r2SCAN+SOC predicts that a (11-20)-oriented N3 Ta2 W1 surface (space group P-6m2) (4.4 Å slab) has a work function of 4.20 eV.
DFT (r2SCAN) predicts that a (010)-oriented Co2 Sc7 Se2 surface (space group Imm2) (6.9 Å slab) has a work function of 3.92 eV.